Computed values

Task: estimate the rev-vdW-DF2 result for Mo(CH2CHCHCH2)3 adsorbed on the Mo(110) surface precovered with 9.1 × 10^14 NH/cm² (simulation cell of 1.75 nm² in the surface plane) (remark: an adsorbed state may be short-lived; the layer has a lower arrangement that the search missed).
Answer: minimum bond length from adsorbed-species carbon to surface molybdenum 2.25 Å, r_max(Mo–C), adsorbate-internal bonds 2.48 Å and maximum C-C bond length within the adsorbate 1.49 Å

Q: What does rev-vdW-DF2 give for F absorbed interstitially beneath the Si-terminated (021) surface of C49 TiSi2 (axes a < c < b, the most weakly bound atom of an adsorbed layer of 4.9 F atoms/nm² (4 per cell), with the others left on the surface, most stable site 2.37 to 4.73 Å deep) (remark: the real surface would probably be partly covered by its own adatoms)?
A: The lowest of the three F normal-mode frequencies in a rigid host is 222 cm⁻¹, the F vibrational frequency (second highest of three modes, frozen lattice) is 355 cm⁻¹ and the F vib. freq. (fixed host, max. of 3 modes) is 441 cm⁻¹.

Task: estimate the r2SCAN-D4/SMD//B3LYP-D4 result for the aqueous cleavage of the Si-O bond of Si(OSiH3)F2-OSiH3 (a cluster model of SiO2) by acid hydrolysis with H3O⁺ (1 further explicit water, etchant at 1 mol/L, associative path) (remark: this method missed its lab check; with so few waters the barrier may be far off).
Answer: free energy of activation ΔG_act (25 °C, max. rise from reactants or any prior minimum) 104.9 kJ/mol and log10 of the per-bond transition state theory rate in s⁻¹ at 25 °C in 1 M etchant -5.6

Q: What does RPBE//r2SCAN+rVV10 give for the etch step *TaO + *F → TaOF(g) (the Ta is an adatom, and takes F from the terrace) on Ta(110) + 0.8 F nm⁻² (terrace) (lateral cell area of 1.23 nm²) (remark: not checked against measurements; its electronic state is in doubt)?
A: The reaction energy with the separated products as the final state is 3.77 eV, the reaction energy excluding product desorption is -0.55 eV and the reaction energy to the most stable adsorbed product state found is -0.93 eV.